Calculated properties

compound, space group, method, remark, result
K2LuIrO6, Fm-3m, r²SCAN, -, electric field gradient (EFG) V_zz at potassium nuclei -0.03 ×10²¹ V/m²; electric field gradient (EFG) V_zz at lutetium nuclei -0.05 ×10²¹ V/m²; lutetium electric field gradient (EFG) asymmetry parameter 0.00; absolute value of the nuclear quadrupole coupling constant of lutetium 4.35 MHz; highest-frequency Lu NQR line 0.932 MHz; electric field gradient (EFG) V_zz at oxygen nuclei 6.60 ×10²¹ V/m²
Rb3SmP2S8, P21, r²SCAN+rVV10, -, mean Bader charge on rubidium atoms 0.84 e; mean Bader charge on samarium atoms 1.97 e; mean Bader charge on phosphorus atoms 1.63 e; mean Bader charge on sulfur atoms -0.97 e
PdNiY, "Imma, No. 74", r²SCAN, "metallic, and in good metals electrons carry most of the heat", bulk/shear modulus ratio 2.83; longitudinal elastic wave velocity (v_l) 4.79 km/s; v_t 2.35 km/s; average speed of sound 2.64 km/s; Debye temp. 306 K; minimum lattice thermal conductivity 0.80 W m-1 K-1
RhNiNa₂F₈, "Cmmm, No. 65", HSE06, -, magnitude of the largest Ni magnetic moment within atomic spheres 1.73 μB; magnitude of the largest Rh magnetic moment within atomic spheres 0.61 μB
Ca2CoRh2Ir2B4, Fmmm, r²SCAN, -, occupation n_3d per Co atom 7.9; band center ε_3d − E_F of occupied Co states -1.60 eV; occupation n_4d per Rh atom 8.3; band center ε_4d − E_F of occupied Rh states -3.34 eV; occupation n_5d per Ir atom 8.0; band center ε_5d − E_F of occupied Ir states -3.15 eV
K₃BrF₂, "Immm, No. 71", r²SCAN+rVV10, -, avg. Bader vol. (K) 20.6 Å³; avg. Bader vol. (Br) 46.1 Å³; avg. Bader vol. (F) 19.1 Å³
Sc5Cu2Ga5, C2/m, r²SCAN, -, reflectance at 450 nm 55 %; reflectance at 550 nm 54 %; reflectance at 633 nm 52 %; reflectance at 650 nm 51 %
Ce₄N₂SCl, "P2/m, No. 10", r²SCAN, -, magnetic moment 0.0 μB per atom